Computed values

We ran DFT (LDA) on BaIr4Si4 (space group I4/m) (remark: doubtful: it includes the strain energy of another functional's geometry) and found that its formation enthalpy is -0.8 eV/atom.

We ran GW (G0W0 from r2SCAN) on a neutral Se vacancy (site 2 of 4) in Cd7HgS4Se4 (space group P1) (32-atom cell) and found that its computed largest Eg near the Fermi energy is 1.834 eV and its computed HOMO-LUMO gap is 1.834 eV.

We ran DFT-r2SCAN on Si substituting for Ga (SiGa) in tetragonal GaMnGe (space group P4/nmm) (1/8 substitution) and found that its a-axis length is 4.010 Å, its c-axis length is 5.859 Å, its average distance from the impurity site to the 9 nearest atoms is 2.676 Å and its relative change in volume per atom is -1.869 %.

We ran DFT-PBEsol on Bi substituting for Sn (BiSn) in hexagonal SnZnY (space group P63/mmc) (1/12 substitution) and found that its energy of substitution is 0.5 eV.

When Se substituting for O (site 2 of 3) in Sr2SnO4 (space group P42/ncm) (1 in 16) is calculated with r2SCAN+rVV10, the energy of substitution is 5.4 eV.

We ran DFT-r2SCAN on a neutral La self-interstitial (La_i) in tetragonal CuAgLaGe2 (space group I-4m2) (supercell of 25 atoms) and found that its maximum change in position of a host atom is 2.718 Å.

When neutral Pt on the Ca site (PtCa) in orthorhombic AlPtCa (space group Pbcm) (pure-element reservoirs, 24-atom supercell) is calculated with DFT-r2SCAN, the formation energy is 1.1 eV.

We ran DFT-PBEsol on TaNi3 (space group R-3m) and found that its formation enthalpy is -0.3 eV/atom.

We ran BEEF-vdW on Cr substituting for Mo (12-fold site) in Mo3B2 (space group P4/mbm) (1 in 18) and found that its energy of substitution is -0.2 eV.

When a neutral Sn vacancy (VSn) in cubic Sn2Pd3S2 (space group I213) (supercell of 28 atoms) is calculated with MVS (remark: doubtful: the cells may differ in a second way, such as a distortion that only some of them made, so their differences needn't come from the stated change), the electronic density of states near the Fermi level (within about 0.4 eV) is 0.322 states/eV per atom.

We ran DFT-PBEsol on Sb substituting for Bi in Gd6FeBi2 (space group P-62m) (1 in 6) (remark: doubtful) and found that its a-axis length is 8.292 Å, its c-axis length is 4.110 Å, its average distance from the impurity site to the 9 nearest atoms is 3.229 Å and its relative change in volume per atom is -0.639 %.

When triclinic Cu6Ni (space group P-1) is calculated with HSE12s, the electronic density of states near the Fermi level (within about 0.4 eV) is 0.264 states/eV per atom.

When Cu3Ag3O2 (space group P1) is calculated with DFT-PBEsol, the vL (polycrystal) is 4.444 km/s, the shear sound speed (polycrystalline) is 1.924 km/s and the θD^el is 277.4 K.

We ran DFT-HSE06 on an orthorhombic Pt5Rh(100) slab (space group Cmmm) (thickness t = 9.7 Å) and found that its electronic density of states near the Fermi level (within about 0.2 eV) is 1.139 states/eV per atom.

When a neutral Cd vacancy (VCd) (site 2 of 4) in rhombohedral Zn3Cd4S6Se (space group R3m) (pure-element reservoirs, 42-atom supercell) is calculated with DFT-PBEsol, the formation energy is 3.7 eV.

When a neutral Bi-on-Sb antisite (site 2 of 2) in Bi4Sb2SeTe8 (space group P3m1) (45-atom cell, from the pure elements) is calculated with r2SCAN+D3(BJ), the formation energy is -0.4 eV.

When Bi substituting for Mo (BiMo) in A15 Mo3Ge (1/24 substitution) is calculated with DFT-HSE06 (remark: doubtful: it includes the strain energy of another functional's geometry), the energy of substitution is 4.7 eV.

We ran BEEF-vdW on W substituting for As (WAs) in tetragonal tantalum arsenide (space group I41md) (1/18 substitution) (remark: doubtful: it includes the strain energy of another functional's geometry) and found that its energy of substitution is 4.0 eV.

When a neutral vanadium vacancy (Vac_V) in monoclinic TaVO4 (space group P2/c) (pure-element reservoirs, 24-atom supercell) is calculated with optB88-vdW (remark: doubtful: it includes the strain energy of another functional's geometry), the formation energy is 3.8 eV.

When an orthorhombic NbVO4(100) slab (space group Cmm2) (thickness t = 9.9 Å) is calculated with GAM, the work function is 4.4 eV.

When the (101) surface of Ta5Rh4Pd (space group P4/mmm) (11.2 Å film) is calculated with r2SCAN+SOC (remark: doubtful: it includes the strain energy of another functional's geometry), the E_surf is 2.7 J/m2.

When a tetragonal GeSi2(101) slab (space group I41/amd) (15.2 Å layer with hydrogen surface passivation) is calculated with DFT (LDA), the electron affinity is 3.8 eV.

When Pb substituting for Sr (PbSr) (site 3 of 3) in tetragonal Bi3Sr7O2 (space group I4/mmm) (1/14 substitution) is calculated with TM, the electronic density of states near the Fermi level (within about 0.4 eV) is 0.295 states/eV per atom.

When a rhombohedral magnesium bismuthide(0001) slab (space group R-3c) (thickness t = 14.3 Å) is calculated with DFT-HSE06, the computed lowest direct bandgap is 0.866 eV.

When a rhombohedral Zn4MgS4Te(11-20) slab (space group R3m) (thickness t = 3.9 Å) is calculated with OFR2, the E_vac − E_VBM is 6.0 eV.

When a neutral Si vacancy (VSi) (site 4 of 7) in orthorhombic Ge9Si7 (space group Pmm2) (in the germanium-rich limit, using a cell of 32 atoms) is calculated with DFT-HSE06 (remark: doubtful: it includes the strain energy of another functional's geometry), the formation energy is 3.3 eV.

We ran DFT-PBEsol on I substituting for Te (ITe) (4-fold site) in monoclinic Pd3Te4 (space group C2/m) (1/16 substitution) and found that its electronic density of states near the Fermi level (within about 0.4 eV) is 0.511 states/eV per atom.

When La substituting for Sr (LaSr) in orthorhombic Cu4Sr2GeAs3 (space group C222) (1/6 substitution) is calculated with DFT-HSE06, the electronic density of states near the Fermi level (within about 0.4 eV) is 0.234 states/eV per atom.

When a (101) slab of TiHfSi (~10 Å thick, indexed on the ordered crystal's axes, outermost Ti replaced by Ta) is calculated with DFT-HSE06, the electronic density of states near the Fermi level (within about 0.2 eV) is 0.642 states/eV per atom.

We ran DFT (LDA) on a neutral Zr vacancy (5-fold site) in Zr2Sb (space group I4/mmm) (30-atom cell, Zr-rich) (remark: doubtful: it includes the strain energy of another functional's geometry) and found that its formation energy is 2.2 eV.

We ran PET-OMat-S (machine-learned potential) on Ba2SeTe (space group P4/mmm) and found that its cell volume per atom is 41 Å³ per atom.

We ran HSE06+D3(BJ) on monoclinic Zr2SeTe3 (space group Pm) (remark: doubtful: it includes the strain energy of another functional's geometry) and found that its formation enthalpy is -1.1 eV/atom.